{"compound": "W(110) with half a monolayer of O adsorbed at three-fold hollows in a (2×1) pattern", "system": "O atom (in O2Ru; bonded to Ru, and to 3 W of the surface) of reacted RuO4 (split into O2Ru (on W) and 2 × O (on W)), coverage 0.88 per nm²", "method": "r²SCAN+rVV10", "remark": "other products may be lower", "O-Ru bond distance [Å]": 2.12, "minimum O–W bond distance to the substrate [Å]": 2.08, "longest adsorbate–surface O–W bond [Å]": 2.15, "height z (z = 0 at the top heavy atom of the adsorbate-free surface) [Å]": 0.2}